- MgCl2(10-14), reaction Mg* + 2 Cl* + CH3SH(g) → Mg vacancy + MgCl(SCH3)(g) + HCl(g) at a top Mg atom (originally bonded to 5 Cl), in-plane supercell area: 1.56 nm2: rev-vdW-DF2//r2SCAN+rVV10 (remark: r2SCAN+rVV10 missed its lab check on which materials etch) overall reaction energy, normalised to the number of atoms removed 3.91 eV
- clean wz-ZnO(10-10) surface, ordered monolayer of the thiol C11H24S (R-SH → RS* + H*, R = undecyl, H* on a surface anion), 2.98 × 10¹⁴ molecules/cm², 1 per cell: BEEF-vdW on rev-vdW-DF2 geometries (remark: this kind of calculation missed its lab check; such changes were mostly too negative) WF shift vs. uncoated substrate (flat-band vacuum-level step) -1.07 eV
- YAG garnet, K incorporated on the Al sublattice, 16a site, CN = 6 (O), d_avg = 1.92 Å: hybrid DFT (HSE06) (remark: a lower state may be missing; the host's gap may be too narrow) (2-/1-) CTL above the VBM 1.58 eV, (2-/1-) CTL below the CBM 4.70 eV
- reaction SiH3N(CH3)2* → N(CH3)2* + SiH3* on Si-terminated PtSi(011) (axes b < a < c) precovered with 6.3 Cl per nm², periodic surface cell of 1.58 square nanometres: harmonic transition-state theory on rev-vdW-DF2 (remark: this method missed its lab check on clean surfaces' barriers; the surface itself rearranges; may be too fast, as any rise to the separated fragments isn't counted) log₁₀ of the forward rate constant kf (s⁻¹) at 200 °C -2.4, log₁₀ of the forward rate constant kf (s⁻¹) at 300 °C -0.2, log₁₀ of the forward rate constant kf (s⁻¹) at 400 °C 1.3, log10 of the reactive sticking coefficient at 300 °C, neglecting site blocking by the layer -14.0
- atomic F adsorbate on Al-terminated Al3Ti(110) with a preadsorbed F density of 15.0 per nm², periodic surface cell of 1.4 square nanometres: r2SCAN+rVV10//rev-vdW-DF2 (remark: the same calculation in rev-vdW-DF2 missed its lab check on clean surfaces; the surface itself rearranges; the layer rearranges into a higher form than its reference, and a lower one may exist; an adsorbed state may be short-lived; the layer has a lower arrangement that the search missed; may include a further rebuilding of the surface) binding energy to the surface (negative if bound) -5.21 eV, E_ads − E_ads(clean surface), positive if weaker 0.04 eV
- isolated slab with 6 metal-atom layers built from bulk P42/nmc HfO2 in the (001) orientation, indexing cell: 3.6 × 3.6 × 5.2 Å, surface substitution: O → 2 F, count on each face: 1 per 25 Å² cell: r2SCAN on r2SCAN+rVV10 geometries (remark: not checked against measurements; the film left that phase as it relaxed, and what it became depends on the search; the bare film is only metastable) total-energy change per oxygen atom of the bare film replaced by 2 F, with uptake of HF and release of H2O (exothermic if negative) -3.059 eV
- Ge(111), with one H on each top Ge atom, etch step (*Ge)Si(OH)3 + H(g) → *Ge• + SiH(OH)3(g) (H• breaking the last Si-Ge back bond, from the Si side), 1.25 nm² cell: r2SCAN+rVV10 (remark: not checked against measurements) energy of reaction between the separated reactants and the separated products -1.13 eV, reaction energy to the adsorbed products, referenced to the separated reactants, excluding desorption -1.38 eV, E_des of the gaseous product 0.25 eV
- aqueous cleavage of the Si-N bond of Si(SiH3)(NH2)2-NHSiH3 (a cluster model of silicon-rich nitride) by water (helped by H3PO4), 3 additional explicit water molecules, 1 M etchant, associative mechanism: r2SCAN-D4/SMD//B3LYP-D4 (remark: this method missed its lab check; the change with temperature is unreliable; probably overstates the barrier, as another protonated group would leave first; another of the molecules may react from a side branch more easily; ωB97M-V's Si-N barriers are far below those from measured etch rates) log10(k_Eyring/s⁻¹) per bond at 80 °C with 1 mol/L etchant 7.5
- β-silicon nitride (P6_3/m), Rh incorporated on the Si sublattice, charge 0, spin 1/2, about Cs symmetry, nucleus: N with 2 Si at 1.69 to 1.71 Å and 1 Rh at 1.95 Å, 1.95 Å from the atom with the most spin, mean of 2 alike: hybrid DFT (HSE06) p-orbital spin population in the atom's PAW sphere 0.054 electrons
- w-aluminum nitride, pair made of Hf incorporated on the Al sublattice and Ti incorporated on the Al sublattice, charge +1, spin 1/2, about Cs symmetry, nucleus: Al with 4 N at 1.88 to 1.93 Å, 2.99 Å from the atom with the most spin: hybrid DFT (HSE06) aluminum-27 nuclear quadrupole coupling eQV_zz/h 4.22 MHz, nuclear quadrupole coupling asymmetry η 0.58, Voronoi spin population of the atom 0.008 electrons, PAW-sphere s spin population of the atom 0.002 electrons, p-orbital spin population in the atom's PAW sphere 0.001 electrons, d contribution to the site's PAW-sphere spin magnetisation 0.002 electrons
- monoclinic ZrO2(010) between TiN(001) electrodes with 5.5 more O per nm², added Mg atom (bonded to 5 O at 1.99 to 2.19 Å; 3.2 Å into the monoclinic ZrO2(010) from the electrode's outer plane) at Mg on Zr's site (3.2 Å into the monoclinic ZrO2(010) from the electrode's outer plane) in a stack: DFT (r2SCAN) (remark: one small model of the interface; includes a wider rearrangement of the stack) topological (Bader) charge of Mg in the ground state 1.77 e, increase in electron population on the core-hole atom from states within about 1 eV of the Fermi energy 0.00
- Ti substituting for Ni at the coincidence interface of Si-terminated NiSi2(111) with O-terminated α-quartz SiO2(0001), area per solute 0.88 nm², supercell with 7:4 surface cells, rotation angle 19.1°, in-plane strains in SiO2 of 2.4% and 2.4%: DFT (r2SCAN) (remark: this method missed its lab check; an idealized interface, with no sites tried inside the SiO2; the partner has distorted; the two sides sheared, so it depends on the coverage; the conductor would break within itself first; the bare oxygen-rich face may have a lower form) Rice-Wang ΔW_sep per solute, solute retained on the cleaved NiSi2 surface (< 0 embrittling) -1.20 eV, solute-induced change in the work of separation per unit area, with the solute left on the NiSi2 fracture surface -0.22 J/m2
- (001)-oriented silicon (2×1 surface, bare apart from the active site), loss peak (mostly the symmetric Si-H stretch of SiH2 bonded to two Ge) in the infrared difference spectrum (after less before, reacting groups only, field normal to the surface, 20 cm-1 line width) of the step SiH2* → SiH* + H* (bridging neighbouring atoms of two dimers in one row (Ge and Ge)), slab model with a cell area of 2.4 nm²: r2SCAN+rVV10 (remark: not checked against measurements; the product may have lower forms) IR intensity loss per cell (equivalent single line of the same peak height) 27 km/mol
- CH3CH2OH* + F* → CH3CH2O* + HF* on Pt(111): optB88-vdW//rev-vdW-DF2 (remark: not checked against measurements) ΔE of reaction with adsorbates at infinite separation 0.01 eV
- gaseous GeF2, name: difluorogermylene: binary-encounter-Bethe (BEB) theory on G0W0 levels//ωB97X-D3(BJ) (remark: not checked against measurements) Maxwellian electron-impact ionization rate coefficient at Te = 2 eV 4.2e-17 m³/s, Maxwellian electron-impact ionization rate coefficient at Te = 3 eV 4.9e-16 m³/s, Maxwellian electron-impact ionization rate coefficient at Te = 5 eV 4.3e-15 m³/s, Maxwellian electron-impact ionization rate coefficient at Te = 10 eV 2.8e-14 m³/s
- iridium oxide (IrO2) (P4_2/mnm), Sn diffusing by the vacancy mechanism, substitutional on the Ir site, paired with V_Ir: PBEsol on r2SCAN geometries (remark: not checked against measurements; a structure wasn't relaxed in its final electronic state; activation energies built on it missed their lab check) migration energy for three-dimensional diffusion 4.71 eV, highest transition-state energy among the impurity hops, referenced to the ground-state impurity–vacancy complex 3.10 eV
- cubic indium phosphide (F-43m), pair made of O incorporated on the P sublattice and Sn incorporated on the In sublattice, charge 0, atom: Sn with 3 P at 2.61 Å and 1 O at 3.09 Å, part of the defect: HSE06 ΔSCF on r2SCAN geometries (remark: such values missed their lab check, which had only other elements; one k-point can split like atoms by about 0.3 eV) Sn 3d binding energy minus that of tin substituting for indium in charge state +1 -1.25 eV
- a shorted capacitor of polar (Pca21) Hf0.5Zr0.5O2 (111) between Pt(111) electrodes, 6 cation planes thick, ordered alloy, fcc Pt strained to fit the film, abrupt single-domain model, polarization counted from cubic fluorite, with W in place of all the outermost cations and 1 O added for each outermost cation at its top interface, at the top electrode: RPBE on r2SCAN+rVV10 geometries (remark: the same calculation in r2SCAN+rVV10 missed its lab check; an electrode reconstructed; sensitive to spin; includes any change in the interface's bonding) Φn(P away from electrode) − Φn(P toward electrode) 0.34 eV
- an O vacancy with added 2 F near the interface of amorphous Al2O3 on β-Ga2O3(-201), 0.7 Å into the amorphous Al2O3 from interface 2: hybrid DFT (HSE06) (remark: one site in one model) net spin polarization N↑ − N↓ in charge state 0 0.00 μB
- B_C near the 4H-SiC(11-20)/SiO2 interface, 2.2 Å into the 4H-SiC from interface 1: TASK (remark: one site in one model; one charge is only metastable; includes a wider rearrangement of the stack; the same calculation in HSE06 missed its lab check) thermodynamic charge-state transition energy (+3/+2) measured from the valence band top of 4H-SiC -0.23 eV, thermodynamic charge-state transition energy (+2/+1) measured from the valence band top of 4H-SiC -0.31 eV
- a-InGaZnO4 (low density, 4.75 g/cc), O atom (neighbours Ga at 1.80 Å (which has 4 O), In at 2.17 Å (5 O), In at 2.29 Å (5 O)), quenched, defect-free, sample ID 6, 1 eV broadening applied, energy calibrant: measured ZnO peak: LAK with a full core hole on r2SCAN geometries (remark: such values missed their lab check; a learned potential made the glass) onset energy of the oxygen K-edge NEXAFS spectrum at the 0.25 Mb level 531.03 eV, centroid energy of the O K-edge absorption spectrum between 528 and 548 eV 538.37 eV, O K-edge NEXAFS peak position (1st of 4) 532.6 eV, energy of the 2nd of 4 maxima in the oxygen K-edge X-ray absorption spectrum 535.2 eV, O K-edge absorption peak energy (3rd of 4 peaks) 538.6 eV, position of the 4th of 4 absorption peaks at the O K edge 543.7 eV
- O vacancy with extra F near the Si(001)/SiO2 interface, model 3, 1.8 Å deep in a-SiO2, measured from interface 1: hybrid DFT (HSE06) (remark: one site in one model; its depth differs with its charge; this method missed its lab check) Fermi contact coupling of 29Si at the atom carrying the most spin, charge state 0 -391.0 MHz
- amorphous Ga-Zn oxide (Ga:Zn = 5:1), Ga atom (bonded to 5 O; 3.65 Å from the defect) at an O vacancy (charge 0; the missing O was bonded to 3 Ga and 1 Zn; nearest metals Ga at 1.6 Å, Ga at 1.8 Å, Ga at 2.1 Å, Zn at 2.7 Å and Ga at 3.5 Å): DFT (r2SCAN) (remark: such values missed their lab check; a learned potential made the glass) C_Q (e²qQ/h) of ⁷¹Ga 14.7 MHz, asymmetry parameter of the nuclear quadrupole interaction 0.85
- initially unpassivated GaAs(110) with fluorine adsorbed to an areal density of 4.4 atoms/nm², in-plane supercell area: 1.35 nm2: RPBE//r2SCAN+rVV10 (remark: a rebuilt layer, which a real surface needn't reach; r2SCAN+rVV10 missed its lab check on level shifts) E_vac(modified) − E_vac(unmodified), each relative to the potential deep in the slab 0.89 eV